Computed values

Compound, Space group, Case, Method, Remark, Result
transition state of the gas-phase abstraction reaction between SiH(CH3)3 and OH to give Si(CH3)3 and H2O, -, reaction path with spin multiplicity 2, ωB97X-D3(BJ), -, absolute value of the imaginary frequency 104 cm^-1; q_Hirshfeld (first reactant fragment) -0.01 e; spin density summed over the first reactant's atoms 0.03
NH2 on Se's site in free-standing monolayer 2H-WSe2, -, -, HSE06, "such sites, shapes and spins missed their lab check", "μ_spin, net, at charge +1 0.0 μB; μ_spin, net, at charge 0 1 μB; μ_spin, net, at charge -1 0.0 μB"
the gas-phase reaction BCl2(OtBu) → BCl2(OH) + Me2C=CH2, -, -, PBE0-D3(BJ), not checked against measurements, "one-step enthalpic barrier at 298 K 186.5 kJ mol⁻¹; Δ‡S (one step, 298 K, 1 bar) 28 J/(mol K)"
Al(CH3)2Cl adsorbed on Al-terminated Al3Ta(110), -, -, r2SCAN+rVV10//rev-vdW-DF2, the same calculation in rev-vdW-DF2 missed its lab check, "E_ads (negative if bound) -1.69 eV; E_form using solid Al and CH4, HCl and H2 gases as references -1.47 eV"
tetragonal (P42/nmc) HfO2 with Ca on 6.25% of the cation sites and Mo on 6.25% of the cation sites, -, "stress-free, one quasi-random Hf28Ca2Mo2O64 cell", PBEsol, "not checked against measurements; the tetragonal cell is distorted, and is tetragonal only on average", shortest cell edge in the pseudocubic setting 5.073 Å; intermediate pseudo-cubic cell parameter 5.100 Å; longest pseudocubic lattice parameter 5.157 Å
amorphous Al2O3 surface with 7.2 F atoms per nm², -, "reaction MoOCl4 → MoOCl3* + Cl*, A = 1.11 nm², P = 10 Pa", transition-state theory on rev-vdW-DF2//r2SCAN+rVV10, "this method missed its lab check on sticking probabilities; includes a rearrangement of the surface; one patch of a glass that a learned potential made; the product can fall back, so it assumes a further step that takes 1 s; the slab has a lower form; with estimated vibrations", "log10(net TOF / s⁻¹) at 150 °C, without competing reactions -5.0; log10(net TOF / s⁻¹) at 250 °C, without competing reactions -6.9; log10(net TOF / s⁻¹) at 350 °C, without competing reactions -8.1; log10(net TOF / s⁻¹) at 450 °C, without competing reactions -9.0"
H-covered CoSi2(111) surface with Si termination (atomic H adlayer), -, surface cell area 1.12 nm², r2SCAN+rVV10//rev-vdW-DF2, not checked against measurements; lies above a mixture of thinner and denser layers in rev-vdW-DF2, "ΔEf per adsorbate at 8.1 nm^-2 vs. H2(g), mean -0.44 eV"
zinc-blende InP, F-43m, "vacancy of In, charge 0, spin 1/2, about Cs symmetry, nucleus: In with 3 P at 2.59 to 2.60 Å, with the most spin", r2SCAN on HSE06 geometries, "a lower, rearranged state exists; the state is in doubt", Voronoi atomic spin population ρ 0.357 electrons
near-interfacial (V_O + Cl) defect in the a-Al2O3/bixbyite In2O3(001) heterostructure, -, distance from interface 1 into the amorphous Al2O3: 0.1 Å, HSE06, one site in one model; shallow levels aren't counted, stable charge state across the band gap of bixbyite In2O3 1 e
the gas-phase ion-pair formation e⁻ + InF → In⁺ + F⁻ + e⁻, -, -, r2SCAN-D4//ωB97X-D3(BJ), not checked against measurements, minimum energy thermochemically required for the reaction at 0 K 8.01 eV
gas-phase reaction InF3 + N2H4 → In(NH2NH)F2 + HF, -, -, PW6B95-D3(BJ)//ωB97X-D3(BJ), -, ΔHr(T = 298 K) 30.5 kJ mol⁻¹
clean W(110) surface, -, "TaCl5 adsorbed on a full inhibitor layer of aniline (bound by aniline → C6H6N* + ½ H2; 2.0 per nm²), less one molecule per cell,, 1.48 nm² supercell", transition-state theory on r2SCAN+rVV10, not checked against measurements; with estimated vibrations, Arrhenius activation energy of molecular desorption at 400 °C 4.77 eV; log10(A_des / s⁻¹) for molecular desorption at 400 °C 17.8; base-10 logarithm of the rate constant for desorption of the intact molecule in s⁻¹ at 250 °C -28.2; base-10 logarithm of the rate constant for desorption of the intact molecule in s⁻¹ at 400 °C -17.9; base-10 logarithm of the rate constant for desorption of the intact molecule in s⁻¹ at 550 °C -11.4